Simulation summary

According to the study of doping limits (r2SCAN+rVV10, against HSE06's band edges), Ag2MgSiSe4 (I-42m) has an n-type doping limit below the conduction band minimum of 0.92 eV, an EF − EV at the p-type doping limit of 0.08 eV and a larger of the n-type and p-type doping limits of 0.92 eV.

At the hybrid DFT (HSE06) level, Be3SeS2 (Cmc21) shows a computed minimum direct energy gap of 4.40 eV, a density of 3.10 g/cc and a formation energy ΔEcp relative to the most competing phases of 15 meV per atom.

According to DFT (r2SCAN), Ti2Ta2Nb3B4C4 (Immm) has a density of 8.62 g/cc, a formation energy ΔEcp relative to the most competing phases of 26 meV per atom, a cohesive energy (E_coh) of 7.51 eV per atom and an electronic density of states at the Fermi level N(EF) of 0.26 per eV per atom.

According to DFT (r2SCAN), calcium zinc silicide (Ca3ZnSi2) (Pnma) has a density of 2.68 g/cc, a formation energy ΔEcp relative to the most competing phases of 47 meV per atom, a cohesive energy (E_coh) of 3.33 eV per atom and an electronic density of states at the Fermi level N(EF) of 0.32 per eV per atom.

At the hybrid DFT (HSE06) level, cadmium silicon phosphide (CdSiP2) (I-42d) shows a computed minimum direct energy gap of 2.02 eV, a density of 3.96 g/cc and a formation energy ΔEcp relative to the most competing phases of -102 meV per atom. In experiments on it, the smallest direct gap is 2.75 eV (chalcopyrite, 300 K, electroreflectance) and the density is 3.97 g/cm³ (298 K, pycnometry).

According to r2SCAN+rVV10, GeSbS3 (R-3) has a density of 3.77 g/cc, a formation energy ΔEcp relative to the most competing phases of 57 meV per atom and a cohesive energy (E_coh) of 3.51 eV per atom.

At the r2SCAN+rVV10 level, potassium tantalum telluride (KTaTe2) (P63/mmc) shows an E_form of -0.66 eV per atom.

According to DFT (r2SCAN), the (010) Ba24IrO(BO2)(BO3)7P7 surface (Cm) has a VBM depth below vacuum of 2.60 eV.

According to r2SCAN+rVV10, La2YMgO5Cl (P21/c) has a shear modulus G of 50 GPa and an E of 127 GPa.

According to DFT (r2SCAN), V3Ni9Cu2Zn2 intermetallic (P21/m) has a volume of 11.2 Å³ per atom.

At the DFT (r2SCAN) level, TaAgAl intermetallic (P2/m) shows an E_form of -0.14 eV per atom.

According to DFT (r2SCAN), Ru9Al7 intermetallic (Pm-3m) has a volume of 13.4 Å³ per atom.